1. Hf3ZrGe2Si6 (#5): PET-OMat-S (machine-learned potential) shear modulus (Hill average) 84.01 GPa, Young's modulus (Hill average) 205.5 GPa, highest zone-centre vibration of the computed cell 332.6 cm⁻¹, energy of mixing from Hf2GeSi3 and Zr2GeSi3 in the C2 structure -0.145 meV/atom
2. CdHgS2 (P-4m2): DFT (PBEsol) shear modulus (Hill average) 16.56 GPa, Young's modulus (Hill average) 45.58 GPa, energy of mixing from HgS and CdS in the F-43m structure 3.683 meV/atom, Poisson's ratio (Hill average) 0.376, longitudinal speed of sound in a polycrystal 3.658 km/s, transverse speed of sound in a polycrystal 1.631 km/s
3. Hf3Zr2TiN6 (#10): PET-OMat-S (machine-learned potential) shear modulus (Hill average) 135.3 GPa, Young's modulus (Hill average) 342.4 GPa, highest zone-centre vibration of the computed cell 560.9 cm⁻¹, energy of mixing from HfTiN2 and HfZrN2 in the P2/m structure 14.14 meV/atom, Poisson's ratio (Hill average) 0.265, longitudinal speed of sound in a polycrystal 6.445 km/s
4. In2GaPAs2 (#44): DFT (PBEsol) (remark: doubtful) shear modulus (Hill average) 31.48 GPa, Young's modulus (Hill average) 80.49 GPa, Poisson's ratio (Hill average) 0.278, Vickers hardness (empirical estimate) 4.754 GPa, longitudinal speed of sound in a polycrystal 4.421 km/s, transverse speed of sound in a polycrystal 2.450 km/s
5. alpha-PbO (#129): DFT-LDA shear modulus (Hill average) 18.99 GPa, Young's modulus (Hill average) 48.81 GPa, elastic constant C11 86.58 GPa, elastic constant C12 79.72 GPa, elastic constant C13 19.23 GPa, elastic constant C33 28.11 GPa
6. Al2In2AsSb3 (#38): r2SCAN meta-GGA shear modulus (Hill average) 28.49 GPa, Young's modulus (Hill average) 72.38 GPa, highest zone-centre vibration of the computed cell 321.8 cm⁻¹, Poisson's ratio (Hill average) 0.270, Vickers hardness (empirical estimate) 4.301 GPa, longitudinal speed of sound in a polycrystal 4.282 km/s
7. InSb7 (#229): PET-OMAD-S (machine-learned potential) shear modulus (Hill average) 14.68 GPa, Young's modulus (Hill average) 40.91 GPa, highest zone-centre vibration of the computed cell 102.9 cm⁻¹, Poisson's ratio (Hill average) 0.393, longitudinal speed of sound in a polycrystal 3.284 km/s, transverse speed of sound in a polycrystal 1.377 km/s
8. Ta2WPtSiGe3 (Pm): PET-OMat-S (machine-learned potential) shear modulus (Hill average) 28.08 GPa, Young's modulus (Hill average) 79.70 GPa, highest zone-centre vibration of the computed cell 386.8 cm⁻¹
9. Sn4Si7Ge (#8): PET-MAD-S 1.6 (machine-learned potential) shear modulus (Hill average) 36.05 GPa, Young's modulus (Hill average) 91.18 GPa, highest zone-centre vibration of the computed cell 460.9 cm⁻¹, energy of mixing from SnSi2 and SnGe2 in the Cm structure 2.311 meV/atom, Poisson's ratio (Hill average) 0.265, Vickers hardness (empirical estimate) 5.444 GPa
10. Ta2NbSi6 (#21): PET-OMat-S (machine-learned potential) shear modulus (Hill average) 129.0 GPa, Young's modulus (Hill average) 311.9 GPa, Poisson's ratio (Hill average) 0.209, longitudinal speed of sound in a polycrystal 6.699 km/s, transverse speed of sound in a polycrystal 4.065 km/s, elastic Debye temperature 545.6 K
11. CdHgZnTe3 (#44): PET-MAD-S 1.6 (machine-learned potential) shear modulus (Hill average) 16.24 GPa, Young's modulus (Hill average) 43.09 GPa
12. NaAg2Cu3Cl6 (#157): GFN1-xTB (tight binding) shear modulus (Hill average) 5.54 GPa, Young's modulus (Hill average) 15.90 GPa, highest zone-centre vibration of the computed cell 257.8 cm⁻¹
13. Si5Ge4Sn (Imm2): DFT (PBE) shear modulus (Hill average) 48.54 GPa, Young's modulus (Hill average) 118.0 GPa, Poisson's ratio (Hill average) 0.216, Vickers hardness (empirical estimate) 7.330 GPa
14. Y4SbAsS3 (#187): optB88-vdW (remark: doubtful: differences from other cells or methods may come from unequal k-meshes, smearings or other settings) shear modulus (Hill average) 33.08 GPa, Young's modulus (Hill average) 84.90 GPa, elastic constant C11 111.2 GPa, elastic constant C12 54.39 GPa, elastic constant C13 36.23 GPa, elastic constant C33 112.2 GPa
15. In6AlP5As2 (#160): GFN1-xTB (tight binding) shear modulus (Hill average) 20.97 GPa, Young's modulus (Hill average) 56.66 GPa, elastic constant C11 97.39 GPa, elastic constant C12 52.56 GPa, elastic constant C13 42.45 GPa, elastic constant C33 100.6 GPa
16. FeCo2Pd2 (#12): PET-OMat-S (machine-learned potential) shear modulus (Hill average) 56.89 GPa, Young's modulus (Hill average) 152.9 GPa, Poisson's ratio (Hill average) 0.344, longitudinal speed of sound in a polycrystal 4.933 km/s, transverse speed of sound in a polycrystal 2.405 km/s, elastic Debye temperature 341.6 K
17. Ga4Al3InO12 (#146): MACE-MPA-0 (machine-learned potential) shear modulus (Hill average) 93.46 GPa, Young's modulus (Hill average) 242.7 GPa, highest zone-centre vibration of the computed cell 696.0 cm⁻¹, energy of mixing from GaAlO3 and GaInO3 in the R-3 structure 32.48 meV/atom, Poisson's ratio (Hill average) 0.298, longitudinal speed of sound in a polycrystal 7.617 km/s
18. ordered Cd0.5Hg0.5Te (#8): DFT (PBEsol) shear modulus (Hill average) 13.88 GPa, Young's modulus (Hill average) 37.46 GPa, Poisson's ratio (Hill average) 0.350, longitudinal speed of sound in a polycrystal 2.957 km/s, transverse speed of sound in a polycrystal 1.421 km/s, elastic Debye temperature 146.4 K
19. AlInGa2O6 (#146): SevenNet-0+D3(BJ) (machine-learned potential) shear modulus (Hill average) 80.09 GPa, Young's modulus (Hill average) 211.0 GPa, highest zone-centre vibration of the computed cell 660.9 cm⁻¹, Poisson's ratio (Hill average) 0.317, longitudinal speed of sound in a polycrystal 6.986 km/s, transverse speed of sound in a polycrystal 3.614 km/s
20. HfWO4 (#4): DFT (PBE) shear modulus (Hill average) 95.17 GPa, Young's modulus (Hill average) 251.8 GPa, Poisson's ratio (Hill average) 0.323, longitudinal speed of sound in a polycrystal 5.850 km/s, transverse speed of sound in a polycrystal 2.994 km/s, elastic Debye temperature 447.4 K
21. Ba2TiMnO6 (P4/mmm): MACE-MPA-0 (machine-learned potential) (remark: not the ground state) shear modulus (Hill average) 93.74 GPa, Young's modulus (Hill average) 232.6 GPa, elastic constant C11 283.0 GPa, elastic constant C12 64.74 GPa, elastic constant C13 100.7 GPa, elastic constant C33 248.2 GPa
22. Mo3Al (#71): EAM (force field) shear modulus (Hill average) 78.29 GPa, Young's modulus (Hill average) 203.3 GPa, Poisson's ratio (Hill average) 0.298, longitudinal speed of sound in a polycrystal 5.798 km/s, transverse speed of sound in a polycrystal 3.108 km/s, elastic Debye temperature 409.0 K
23. B6AsP2Sb3 (#157): SevenNet-l3i5 (machine-learned potential) shear modulus (Hill average) 75.12 GPa, Young's modulus (Hill average) 191.1 GPa, highest zone-centre vibration of the computed cell 785.4 cm⁻¹, energy of mixing from B2PSb and B2AsSb in the P3m1 structure -7.417 meV/atom, Poisson's ratio (Hill average) 0.272, Vickers hardness (empirical estimate) 11.34 GPa
24. AuCu2Sn (#40): PET-OMAD-S (machine-learned potential) shear modulus (Hill average) 27.63 GPa, Young's modulus (Hill average) 76.40 GPa, Poisson's ratio (Hill average) 0.383, longitudinal speed of sound in a polycrystal 3.519 km/s, transverse speed of sound in a polycrystal 1.534 km/s, elastic Debye temperature 206.2 K
25. HgZn3TeSe3 (#8): Stillinger-Weber (force field) shear modulus (Hill average) 27.44 GPa, Young's modulus (Hill average) 72.33 GPa, highest zone-centre vibration of the computed cell 315.1 cm⁻¹, energy of mixing from HgZn3Se4 and HgZn3Te4 in the Cm structure 17.58 meV/atom, Poisson's ratio (Hill average) 0.318, longitudinal speed of sound in a polycrystal 4.067 km/s
26. ordered SnTe0.5Se0.5 (#123): PET-MAD-S 1.6 (machine-learned potential) shear modulus (Hill average) 22.55 GPa, Young's modulus (Hill average) 57.54 GPa, energy of mixing from SnTe and SnSe in the Fm-3m structure 32.62 meV/atom, Poisson's ratio (Hill average) 0.276, longitudinal speed of sound in a polycrystal 3.450 km/s, transverse speed of sound in a polycrystal 1.919 km/s
27. AgCuAs2S2 (#31): PET-OMat-S (machine-learned potential) shear modulus (Hill average) 17.61 GPa, Young's modulus (Hill average) 47.82 GPa, Poisson's ratio (Hill average) 0.357, longitudinal speed of sound in a polycrystal 4.026 km/s, transverse speed of sound in a polycrystal 1.896 km/s, elastic Debye temperature 227.5 K
28. Y3InP3N (#123): SevenNet-0 (machine-learned potential) shear modulus (Hill average) 42.10 GPa, Young's modulus (Hill average) 109.4 GPa, highest zone-centre vibration of the computed cell 316.3 cm⁻¹, Poisson's ratio (Hill average) 0.300, longitudinal speed of sound in a polycrystal 5.556 km/s, transverse speed of sound in a polycrystal 2.971 km/s
29. In4Sb3P (P-43m): DFT-LDA (remark: doubtful) shear modulus (Hill average) 20.14 GPa, Young's modulus (Hill average) 53.38 GPa, highest zone-centre vibration of the computed cell 279.1 cm⁻¹, Poisson's ratio (Hill average) 0.326, Vickers hardness (empirical estimate) 3.040 GPa, longitudinal speed of sound in a polycrystal 3.705 km/s
30. Al3BP4 (#215): SevenNet-l3i5 (machine-learned potential) shear modulus (Hill average) 48.23 GPa, Young's modulus (Hill average) 126.0 GPa, energy of mixing from BP and AlP in the F-43m structure 83.63 meV/atom, Poisson's ratio (Hill average) 0.306, Vickers hardness (empirical estimate) 7.282 GPa, longitudinal speed of sound in a polycrystal 8.268 km/s
31. InTaO2S2 (#65): DFT (PBE) shear modulus (Hill average) 47.24 GPa, Young's modulus (Hill average) 123.4 GPa, Poisson's ratio (Hill average) 0.306, longitudinal speed of sound in a polycrystal 5.153 km/s, transverse speed of sound in a polycrystal 2.723 km/s, elastic Debye temperature 352.3 K
32. MgHgCd2Te4 (#82): MACE-MPA-0 (machine-learned potential) shear modulus (Hill average) 12.66 GPa, Young's modulus (Hill average) 33.79 GPa, highest zone-centre vibration of the computed cell 220.4 cm⁻¹, energy of mixing from MgCdTe2 and HgCdTe2 in the I-42d structure 4.096 meV/atom, Poisson's ratio (Hill average) 0.335, longitudinal speed of sound in a polycrystal 3.050 km/s